DFT results

HSE06 hybrid DFT gives Cu2ZnZrSe4 in I-42m a computed bandgap energy of 1.81 eV.
HSE06 hybrid DFT predicts that Be2Si2P3As in C2 has a computed bandgap energy of 1.66 eV.